harmonic transition-state theory on r²SCAN+rVV10//rev-vdW-DF2 predicts that CH$_3$CH$_2$I(a) → CH$_2$CH$_2$I(a) + H(a) on Ru(0001) precovered with 1.3 1,5-COD/nm² (1.59 nm² cell, cod: 1,5-cyclooctadiene) (remark: the same calculation in rev-vdW-DF2 missed its lab check on clean surfaces' barriers; the saddle is mainly another motion than the bond's breaking; may be too fast, as any rise to the separated fragments isn't counted; a reactant or product has no intact minimum; further bonds break past the saddle) has a 200 °C forward rate constant, log10(k/s⁻¹) of 12.3, a 300 °C forward rate constant, log10(k/s⁻¹) of 12.4 and a 400 °C forward rate constant, log10(k/s⁻¹) of 12.5. harmonic transition-state theory on optB88-vdW//rev-vdW-DF2 gives the reaction Mo((CH3)3CN)2(N(CH3)2)2* → Mo(CH3C(CH2)(CH3)N)((CH3)3CN)(N(CH3)2)2* + H* on Mo(321) precovered with 7.8 H per nm² (1.67 nm² cell) (remark: the same calculation in rev-vdW-DF2 missed its lab check on clean surfaces' barriers; may be too fast, as any rise to the separated fragments isn't counted) a 200 °C forward rate constant, log10(k/s⁻¹) of 6.9, a 300 °C forward rate constant, log10(k/s⁻¹) of 7.9, a 400 °C forward rate constant, log10(k/s⁻¹) of 8.6 and a common logarithm of the reaction probability per surface collision from the gas phase at 300 °C, layer blocking not included of 0.0.